r2SCAN+rVV10 predicts that monoclinic Fe2I6Pb [C2/m, #12] (using the PbMn2I6 cell parameters) has a mean distance to the nearest neighbour of 2.872 Å and a mean distance from the Fe site to its 6 nearest neighbours of 2.869 Å. SevenNet-l3i5 (machine-learned potential) predicts that cubic HfMgPtZn [F-43m, #216] (P = 10 GPa) has a lowest optical phonon at the zone centre (negative if imaginary) of 78.27 cm⁻¹. r²SCAN gives monoclinic BGa2InPSb3 [Cm, #8] ((010) plane strained biaxially by -1%) a longest distance from In to its first shell of neighbours of 2.726 Å and a strain normal to the (010) plane of 0.757 %. HSE gives rhombohedral AlCd2Zn3 [R-3m, #166] (using the Mg2Zn3Al cell parameters) a theoretical band gap of 0.0 eV. GGA-PBEsol gives rhombohedral CGeY2 [R-3m, #166] a theoretical band gap of 0.0 eV. DFT-LDA gives orthorhombic F3P [Ama2, #40] a volume of 15 Å³/atom. BEEF-vdW gives AuGeTe4 [C2/m] (-1.2% biaxial strain in the (010) plane) a density of states within about 0.2 eV of the Fermi level of 0.549 states/eV per atom, an energy relative to the unstrained cell of 1.195 meV/atom and a mean in-plane stress, positive in tension of -0.468 GPa. r²SCAN gives tetragonal CdMgTe2 [P-4m2, #115] (P = 1.5 GPa) (remark: doubtful: two programs disagree under PBEsol) a mean lattice thermal conductivity at 300 K of 5.199 W/(m K), a lattice thermal conductivity across the c axis at 300 K of 5.320 W/(m K) and a mean lattice thermal conductivity at 300 K with a single isotope of each element of 5.311 W/(m K). optB88-vdW predicts that D022 Al3Nb has a formation energy of -0.4 eV/atom. HSE gives Sr2CuPdCl8 [Fmmm] (remark: not the ground state; doubtful: two programs disagree under PBEsol) a lattice constant c of 12.63 Å. HSE predicts that orthorhombic O4SiZn2 [Imma, #74] has a density of 5.409 g/cm³, a mean distance to the nearest neighbour of 1.844 Å, a lattice constant a of 5.638 Å, a lattice constant b of 5.764 Å, a lattice constant c of 8.421 Å and a mean distance from the Si site to its 6 nearest neighbours of 1.823 Å. Experimentally, O4SiZn2 (willemite, R-3) has a density of 4 g/cm³ (specific gravity of mineral). r²SCAN predicts that Zn4Hf4BiSb3 [I4mm] has a formation energy of -0.3 eV/atom. PBEsol+DMFT gives tetragonal Ag2CoPd3 [P4/mmm, #123] a theoretical band gap of 0.0 eV. OFR2 gives SrCa3Zn2 [P4mm] a volume of 31 Å³/atom. PET-OMat-S (machine-learned potential) gives tetragonal Ni3Rh [I4/mmm, #139] a formation energy of 0.0 eV/atom. evGW0@PBEsol gives K3Ta2AsO9 [P-3m1] a theoretical smallest direct gap of 4.893 eV. SevenNet-0 (machine-learned potential) predicts that tetragonal CsF4TlZn [I4mm, #107] (ε_[001] = +2%, uniaxial) has an energy relative to the unstrained cell of 0.560 meV/atom and a uniaxial stress, positive in tension of 0.452 GPa. DFT-LDA gives tetragonal Rh4W [I4/m, #87] a density of states within about 0.2 eV of the Fermi level of 1.182 states/eV per atom. BEEF-vdW predicts that tetragonal Cu3Mo3Rh2 [P-4m2, #115] has a density of states within about 0.2 eV of the Fermi level of 0.777 states/eV per atom. GGA-PBEsol predicts that Mg4Sb2O [I4/mmm] has a formation energy of -1.0 eV/atom. GGA-PBEsol predicts that LuTaN2O [Ima2] (on the lattice of LaTaN2O) has a mean distance to the nearest neighbour of 2.077 Å and a mean distance from the Lu site to its 5 nearest neighbours of 2.364 Å. r²SCAN predicts that MgCdSeTe [R3m] (at 3 GPa) has a volume of 29 Å³/atom. GGA-PBEsol gives orthorhombic Mg3Se2Te [Imm2, #44] a hole mass (harmonic mean over directions) of 0.723 m_e, a shear modulus (Hill average) of 13.79 GPa, a Young's modulus (Hill average) of 37.39 GPa, a Poisson's ratio (Hill average) of 0.356 and a longitudinal speed of sound in a polycrystal of 4.198 km/s. GGA-PBEsol gives tetragonal Al4Ir5Mo2Ru [I4/mmm, #139] (ε_[100] = -0.8%, uniaxial) (remark: without LO-TO splitting) a highest zone-center phonon of 389 cm-1.